{"compound": "clean stepped Si(001)-2×1 with rebonded SB steps", "system": "reaction AsH2C(CH3)3(g) → AsHC(CH3)3* + H* (dissociative adsorption) at the two atoms of the upper terrace's last dimer (bare Si and bare Si), 4.73 nm² cell", "method": "transition-state theory on rev-vdW-DF2//r2SCAN+rVV10", "remark": "r2SCAN+rVV10 missed its lab check on barriers; a bare dimer is flat rather than buckled in some state; other bonds change too; the steps were kept buckled, though a level form with spins is lower in some methods", "common logarithm of the rate constant in s⁻¹ for the adsorbed reactant to cross the barrier at 400 °C": 7.4, "common logarithm of the rate constant in s⁻¹ for the adsorbed reactant to cross the barrier at 600 °C": 8.6, "common logarithm of the rate constant in s⁻¹ for the adsorbed reactant to cross the barrier at 800 °C": 9.4, "common logarithm of the rate constant in s⁻¹ for the adsorbed reactant to cross the barrier at 1000 °C": 9.9}
{"compound": "α-quartz SiO2(0001) with 9.7 geminal OH groups per nm²", "system": "etch step (*O)2SiF(OH) + HF(g) + HF(g) → (*O)SiF2(OH) + *OH + HF(g) (HF breaking the Si-O back bond, with a second HF as the proton's relay), 1.44 nm² cell", "method": "transition-state theory on HSE06-D3(BJ)//r2SCAN+rVV10", "remark": "r2SCAN+rVV10 missed its lab check on barriers; a higher saddle may lie on the way; the saddle may be that of another motion", "lg(k/s⁻¹) at 25 °C, reactant already adsorbed": -17.7, "lg(k/s⁻¹) at 250 °C, reactant already adsorbed": -5.0, "lg(k/s⁻¹) at 600 °C, reactant already adsorbed": 1.8}
{"compound": "Si0.5Ge0.5(100) surface with OH on the Si atom and H on the Ge atom of every dimer, on alternating sides of the dimer row", "system": "etch step (*Ge)(*GeH)(*Si)Si(OH) + H2O(g) + H2O(g) → (*Ge)(*GeH)Si(OH)2 + *SiH + H2O(g) (H2O breaking the Si-Si back bond, with a second H2O as the proton's relay), at the Si that starts bonded to O at 1.66, Si at 2.36, Ge at 2.40 and Ge at 2.47 Å, whose 2.36 Å bond breaks, 1.22 nm² cell", "method": "transition-state theory on HSE06-D3(BJ)//r2SCAN+rVV10 with a ωB97M-V cluster correction", "remark": "r2SCAN+rVV10 missed its lab check on barriers; one random arrangement of the alloy", "log10 of the rate constant in s⁻¹ for passage from the adsorbed state through the TS at 25 °C": -18.0, "log10 of the rate constant in s⁻¹ for passage from the adsorbed state through the TS at 250 °C": -5.6, "log10 of the rate constant in s⁻¹ for passage from the adsorbed state through the TS at 600 °C": 1.0}
{"compound": "amorphous InGaZnO4 with 6.9 OH per nm²", "system": "reaction O-H* + WF6 → O-WF5* + HF (first ligand exchange), 1.16 nm² cell", "method": "transition-state theory on ωB97M-V//r2SCAN+rVV10", "remark": "r2SCAN+rVV10 missed its lab check on barriers; a lower path may exist; one patch of a glass that a learned potential made; other bonds change too; the products lie above the transition state", "common logarithm of the rate constant in s⁻¹ for the adsorbed reactant to cross the barrier at 100 °C": 7.5, "common logarithm of the rate constant in s⁻¹ for the adsorbed reactant to cross the barrier at 200 °C": 8.6, "common logarithm of the rate constant in s⁻¹ for the adsorbed reactant to cross the barrier at 300 °C": 9.4, "common logarithm of the rate constant in s⁻¹ for the adsorbed reactant to cross the barrier at 400 °C": 9.9}
{"compound": "hydroxylated α-Al2O3(0001) with 15.3 bridging OH/nm²", "system": "reaction O-AlMe2* + H2O → O-AlMe(OH)* + CH4 (co-reactant's ligand exchange; following O-H* + AlMe3 → O-AlMe2* + CH4; the grafted Al is bonded to one O and one OH of the surface), 1.37 nm² cell", "method": "transition-state theory on RPBE//r2SCAN+rVV10", "remark": "r2SCAN+rVV10 missed its lab check on barriers", "common logarithm of the rate constant in s⁻¹ for the adsorbed reactant to cross the barrier at 300 °C": 5.9, "common logarithm of the rate constant in s⁻¹ for the adsorbed reactant to cross the barrier at 400 °C": 6.7}
{"compound": "β-Si3N4(0001) substrate with reactive-site densities of 6.0 NH2/nm² and 6.0 NH/nm²", "system": "reaction N-H* + N-SiH3* → (N)2SiH2* + H2 (later ligand exchange; following N-H* + SiH3(NiPr2) → N-SiH3* + HNiPr2; the grafted Si is bonded to one NH of the surface), 1.50 nm² cell", "method": "transition-state theory on ωB97M-V//r2SCAN+rVV10 with a CCSD(T) cluster correction", "remark": "r2SCAN+rVV10 missed its lab check on barriers", "log10[k(100 °C)/s⁻¹]": -19.2, "log10[k(200 °C)/s⁻¹]": -12.8, "log10[k(300 °C)/s⁻¹]": -8.6, "log10[k(400 °C)/s⁻¹]": -5.6}